[r2SCAN] Mn₃Co₃Ga₂ [Pmmm], (100) surface, terminated by MnCoGa₂ over Mn₂Co₂ and, on the other side, terminated by Mn₂Co₂ over MnCoGa₂: mean surface energy γ = 1.92 J/m², average isotropic surface stress (positive = tensile) = 1.9 N/m
[r2SCAN] La₄Pt₂Bi [Cmcm], (010) surface, terminated by 2 La over La and, on the other side, terminated by La over Bi: mean surface energy γ = 0.97 J/m², average isotropic surface stress (positive = tensile) = -0.3 N/m
[r2SCAN] β-divanadium nitride, (112̄1) surface, terminated by N over 3 V and, on the other side, terminated by 3 V over 2 N: mean surface energy γ = 2.47 J/m², average isotropic surface stress (positive = tensile) = 1.1 N/m
[r2SCAN] LaNi₂Al₃ [Cmcm], (100) surface, terminated by LaAl over NiAl and, on the other side, terminated by NiAl over NiAl: mean surface energy γ = 1.53 J/m², average isotropic surface stress (positive = tensile) = 0.8 N/m
[r2SCAN] Zr5Pb3Se [P63/mcm], (0001) surface, ending in Zr2Se over Zr3Pb3 and, on the other side, ending in Zr3Pb3 over Zr2Se: mean surface energy γ = 1.32 J/m², average isotropic surface stress (positive = tensile) = 1.1 N/m
[r2SCAN+rVV10] WMoS4 [P-6m2], (0001) surface, ending in S over Mo and, on the other side, ending in S over W: mean surface energy γ = 0.20 J/m², cleavage energy = 24.6 meV/Å², average isotropic surface stress (positive = tensile) = 0.0 N/m
[r2SCAN] Cs₂In₂(Te₄O₁₀)(TeO₃)₂ [P1̄], (012) surface, terminated by O over a half layer of Te and Cs and, on the other side, terminated by O over a half layer of Te, O, O and O: mean surface energy γ = 0.36 J/m², E − E_VBM of occupied surface states = 0.63 eV, average isotropic surface stress (positive = tensile) = 0.6 N/m
[r2SCAN] TiRuP [P6̄2m], (0001) surface, terminated by Ru₃P₂ over Ti₃P and, on the other side, terminated by Ti₃P over Ru₃P₂: mean surface energy γ = 2.48 J/m², average isotropic surface stress (positive = tensile) = 0.7 N/m
[r2SCAN] orthorhombic GdTiO₃, (010) surface, terminated by O over Ti and, on the other side, terminated by GdO over O: mean surface energy γ = 1.55 J/m², average isotropic surface stress (positive = tensile) = 1.4 N/m
[r2SCAN] YV2Al20 [Fd-3m], (110) surface, ending in 4.5 Al (out of 5 Al) over 2 Al and, on the other side, ending in 0.5 Al (out of 5 Al) over YVAl5, 5 Al and 2 Al: mean surface energy γ = 1.30 J/m², average isotropic surface stress (positive = tensile) = 1.4 N/m
[r2SCAN] Zr₃Ni₂PdAl₃ [P6̄2m], (101̄0) surface, terminated by Al over Ni and, on the other side, terminated by ZrPdAl over Al: mean surface energy γ = 2.04 J/m², average isotropic surface stress (positive = tensile) = 2.0 N/m
[r2SCAN] Y6AuS5 [C2/m], (001) surface, ending in 3 Y over 3 S and, on the other side, ending in AuS2 over 3 Y: mean surface energy γ = 1.39 J/m², average isotropic surface stress (positive = tensile) = 1.0 N/m
[r2SCAN] CoNi₇ [P6̄m2], (101̄1) surface, terminated by CoNi over 2 Ni and, on the other side, terminated by 2 Ni over 2 Ni and 2 Ni: mean surface energy γ = 2.46 J/m², average isotropic surface stress (positive = tensile) = 2.0 N/m
[r2SCAN] sulvanite copper niobium selenide, (111) surface, terminated by Nb over 4 Se and, on the other side, terminated by 3 Cu over 4 Se: mean surface energy γ = 0.65 J/m², average isotropic surface stress (positive = tensile) = 0.3 N/m
[r2SCAN] MnFe₂B₄ [Immm], (011) surface, terminated by Mn over B and, on the other side, terminated by B over Fe: mean surface energy γ = 2.99 J/m², average isotropic surface stress (positive = tensile) = 2.3 N/m
[r2SCAN] Sr2CoO4 [I4/mmm], (101) surface, ending in CoO over O and, on the other side, ending in O over Sr: mean surface energy γ = 1.25 J/m², average isotropic surface stress (positive = tensile) = 0.7 N/m